[r2SCAN+D3(BJ)] Sb4Se3Te3 (Pm), sheet, 1 layer (remark: doubtful: it includes the strain energy of another functional's geometry): E_form = -0.11 eV atom⁻¹
[PET-MAD-S 1.6+D3(BJ) (machine-learned potential)] Sn2Se3S, sheet: E_form = -0.40 eV atom⁻¹